| formula | space group | functional | near-Fermi-level density of states (DOS, window half-width ≈ 0.2 eV) [states/eV per atom] |
|---|---|---|---|
| Sc2ZrAlN | P4/mmm | LDA+SOC | 0.509 |